First-principles data

Ir(C2H4)(CO)3 adsorbed on IrAl(110) exposing both Al and Ir atoms by rev-vdW-DF2 → shortest bond from adsorbate Ir to surface Al 2.53 Å, shortest bond from adsorbate Ir to surface Ir 2.88 Å, shortest bond from adsorbate C to surface Ir 2.01 Å, longest Ir-C bond length within the adsorbate 2.27 Å, C-C bond length within the adsorbate 1.41 Å, longest C-O bond length within the adsorbate 1.18 Å